Simulation summary

compound, space group, functional, result
WFe2, #194, r2SCAN, W 5d partial density of states at the Fermi level per eV per W atom 0.69; Fe 3d partial density of states at the Fermi level per eV per Fe atom 0.57
Fe5Ni7, #12, r2SCAN, Fe 3d partial density of states at the Fermi level per eV per Fe atom 0.54; Ni 3d partial density of states at the Fermi level per eV per Ni atom 0.54
Y6MgZn2, #71, r2SCAN, Y 4d partial density of states at the Fermi level per eV per Y atom 0.99; Zn 3d partial density of states at the Fermi level per eV per Zn atom 0.015
Ag3AlSn, #11, r2SCAN, Ag 4d partial density of states at the Fermi level per eV per Ag atom 0.060; Al 3p partial density of states at the Fermi level per eV per Al atom 0.35; Sn 5s partial density of states at the Fermi level per eV per Sn atom 0.081; Sn 5p partial density of states at the Fermi level per eV per Sn atom 0.50
MoNi9Ga2, #123, r2SCAN, Mo 4d partial density of states at the Fermi level per eV per Mo atom 0.76; Ni 3d partial density of states at the Fermi level per eV per Ni atom 0.36; Ga 4s partial density of states at the Fermi level per eV per Ga atom 0.024; Ga 4p partial density of states at the Fermi level per eV per Ga atom 0.13
ErRhSi, #62, r2SCAN, Er 5d partial density of states at the Fermi level per eV per Er atom 0.43; Rh 4d partial density of states at the Fermi level per eV per Rh atom 0.35; Si 3p partial density of states at the Fermi level per eV per Si atom 0.30
TaRuTe4, #31, r2SCAN+rVV10, Ru 4d partial density of states at the Fermi level per eV per Ru atom 0.66; Ta 5d partial density of states at the Fermi level per eV per Ta atom 0.40; Te 5s partial density of states at the Fermi level per eV per Te atom 0.009; Te 5p partial density of states at the Fermi level per eV per Te atom 0.38
Y5Au4In, #123, r2SCAN, Y 4d partial density of states at the Fermi level per eV per Y atom 0.72; Au 5d partial density of states at the Fermi level per eV per Au atom 0.083; In 5s partial density of states at the Fermi level per eV per In atom 0.049; In 5p partial density of states at the Fermi level per eV per In atom 0.34
Ca4PuH10, #166, r2SCAN, Ca 3d partial density of states at the Fermi level per eV per Ca atom 0.039; Pu 6d partial density of states at the Fermi level per eV per Pu atom 0.24; Pu 5f partial density of states at the Fermi level per eV per Pu atom 0.15; H 1s partial density of states at the Fermi level per eV per H atom 0.001
PbBi6O12, #148, r2SCAN, Pb 6s partial density of states at the Fermi level per eV per Pb atom 0.002; Pb 6p partial density of states at the Fermi level per eV per Pb atom 0.030; Bi 6s partial density of states at the Fermi level per eV per Bi atom 0.30; Bi 6p partial density of states at the Fermi level per eV per Bi atom 0.080; O 2p partial density of states at the Fermi level per eV per O atom 0.53
TaGa, #63, r2SCAN, Ta 5d partial density of states at the Fermi level per eV per Ta atom 0.37; Ga 4s partial density of states at the Fermi level per eV per Ga atom 0.004; Ga 4p partial density of states at the Fermi level per eV per Ga atom 0.040
Y8SnGe3Te4, #166, r2SCAN+rVV10, Y 4d partial density of states at the Fermi level per eV per Y atom 0.13; Sn 5s partial density of states at the Fermi level per eV per Sn atom 0.00; Sn 5p partial density of states at the Fermi level per eV per Sn atom 0.16; Ge 4s partial density of states at the Fermi level per eV per Ge atom 0.00; Ge 4p partial density of states at the Fermi level per eV per Ge atom 0.11; Te 5s partial density of states at the Fermi level per eV per Te atom 0.00
SrZnAl3, #63, r2SCAN, Sr 4d partial density of states at the Fermi level per eV per Sr atom 0.34; Zn 3d partial density of states at the Fermi level per eV per Zn atom 0.010; Al 3p partial density of states at the Fermi level per eV per Al atom 0.23
ScMgAg, P-62m, r2SCAN, Sc 3d partial density of states at the Fermi level per eV per Sc atom 1.53; Ag 4d partial density of states at the Fermi level per eV per Ag atom 0.044
Ca3Cu4Ge4, #71, r2SCAN, Ca 3d partial density of states at the Fermi level per eV per Ca atom 0.31; Cu 3d partial density of states at the Fermi level per eV per Cu atom 0.14; Ge 4s partial density of states at the Fermi level per eV per Ge atom 0.025; Ge 4p partial density of states at the Fermi level per eV per Ge atom 0.53
Sc8OsAg2, #12, r2SCAN, Sc 3d partial density of states at the Fermi level per eV per Sc atom 0.30; Os 5d partial density of states at the Fermi level per eV per Os atom 0.053; Ag 4d partial density of states at the Fermi level per eV per Ag atom 0.024
Ca2MgPd3Ga4, #115, r2SCAN, Ca 3d partial density of states at the Fermi level per eV per Ca atom 0.44; Pd 4d partial density of states at the Fermi level per eV per Pd atom 0.25; Ga 4s partial density of states at the Fermi level per eV per Ga atom 0.059; Ga 4p partial density of states at the Fermi level per eV per Ga atom 0.70
Ti6SiC4, #63, r2SCAN, Ti 3d partial density of states at the Fermi level per eV per Ti atom 0.48; Si 3p partial density of states at the Fermi level per eV per Si atom 0.10; C 2p partial density of states at the Fermi level per eV per C atom 0.049
La5Pb3, #193, r2SCAN, La 5d partial density of states at the Fermi level per eV per La atom 0.67; La 4f partial density of states at the Fermi level per eV per La atom 0.052; Pb 6s partial density of states at the Fermi level per eV per Pb atom 0.004; Pb 6p partial density of states at the Fermi level per eV per Pb atom 0.084
Ba3CdTe2O9, #164, r2SCAN, Ba 5d partial density of states at the Fermi level per eV per Ba atom 0.00; Cd 4d partial density of states at the Fermi level per eV per Cd atom 0.002; Te 5s partial density of states at the Fermi level per eV per Te atom 0.025; Te 5p partial density of states at the Fermi level per eV per Te atom 0.009; O 2p partial density of states at the Fermi level per eV per O atom 0.011
Gd4CoI5, P-1, r2SCAN+rVV10, Gd 5d partial density of states at the Fermi level per eV per Gd atom 0.25; Gd 4f partial density of states at the Fermi level per eV per Gd atom 0.017; Co 3d partial density of states at the Fermi level per eV per Co atom 0.013; I 5p partial density of states at the Fermi level per eV per I atom 0.020
Zr2Pd2Al, #15, r2SCAN, Zr 4d partial density of states at the Fermi level per eV per Zr atom 1.23; Pd 4d partial density of states at the Fermi level per eV per Pd atom 0.22; Al 3p partial density of states at the Fermi level per eV per Al atom 0.46
CuNiRhO4, #74, r2SCAN+U, Cu 3d partial density of states at the Fermi level per eV per Cu atom 0.35; Ni 3d partial density of states at the Fermi level per eV per Ni atom 0.098; Rh 4d partial density of states at the Fermi level per eV per Rh atom 0.78; O 2p partial density of states at the Fermi level per eV per O atom 0.21
Mg2Pd3Au3, #47, r2SCAN, Pd 4d partial density of states at the Fermi level per eV per Pd atom 0.19; Au 5d partial density of states at the Fermi level per eV per Au atom 0.035